Computed values

formula, space group, method, result
IrAl8In7O24, P-3m1, r²SCANh, cell volume per atom 10.7 Å³/atom
Ti3N4, C2/m, r²SCAN, ΔEf -1.64 eV atom⁻¹